Calculated properties

Calculations on the reaction Ru(C2H5)Cp(CO)2* → Ru(CH3CH)Cp(CO)2* + H* on Ru(10-15) precovered with 1.8 (Cp) per nm² (periodic surface cell of 1.69 square nanometres) with rev-vdW-DF2 (remark: this method missed its lab check on clean surfaces' barriers; the barrier may be far too high, as the path may not begin at the reactant's lowest pose; it binds differently on the clean surface) yield a TS energy shift, covered minus clean surface, gas-referenced of 0.07 eV.

Calculations on the reaction chd* → cyclo[CH2CHCHCHCHCH]* + H* on Mo(110) precovered with 1.1 PhMe per nm² (1.75 nm² cell, chd: 1,3-cyclohexadiene) with r²SCAN+rVV10//rev-vdW-DF2 (remark: the same calculation in rev-vdW-DF2 missed its lab check on clean surfaces' barriers; the clean surface's cell may differ in width) yield a TS energy shift, covered minus clean surface, gas-referenced of 0.25 eV.

With optB88-vdW//rev-vdW-DF2, we obtain for the dissociation of adsorbed CH3CH2I into adsorbed CH3CHI and H on Ir(111) with 1.9 preadsorbed Cp ligands per nm² (periodic surface cell of 1.61 square nanometres) (remark: the same calculation in rev-vdW-DF2 missed its lab check on clean surfaces' barriers; the layer has a lower arrangement that the search missed; the clean surface's cell may differ in width; further bonds break past the saddle) a TS energy shift, covered minus clean surface, gas-referenced of 0.42 eV.

Calculations on the reaction Rh(C2H4)2(acac)* → Rh(C2H4)(acac)* + C2H4* on Rh(111) precovered with 10.2 H per nm² (1.57 nm² cell, acac: acetylacetonate) with rev-vdW-DF2 (remark: this method missed its lab check on clean surfaces' barriers; DFT didn't follow the whole path; the clean surface's value is doubtful; it binds differently on the clean surface) yield a TS energy shift, covered minus clean surface, gas-referenced of 0.51 eV.